DFT results

With AM05, we obtain for a thin film exposing the (001) face of Ni5SnAs2 (about 11 Å thick (on the ordered crystal's own axes), with Bi for the outermost As) a D(E) averaged from about 0.2 eV below to about 0.2 eV above EF of 0.651 states/eV per atom.

With GGA-PBEsol, we obtain for the (110) surface of IrCo2Ni2Al5 (P4mm) (8.2 Å film) a surface energy σ of 2.03 J/m^2.

With r2SCAN meta-GGA, we obtain for a (100) slab of LaRuNAs (P4/nmm) (4.0 Å film) a mean nearest-neighbour distance of 2.162 Å, a slab thickness d between the centres of the outermost atoms of 2.612 Å and a minimum interatomic distance of 1.908 Å.

With DFT-LDA, we obtain for neutral O in an interstitial position (O_i) in K2SrThSe4 (P2/m) (32-atom cell, from the pure elements) (remark: doubtful: it includes the strain energy of another functional's geometry) an E_form of -1.95 eV.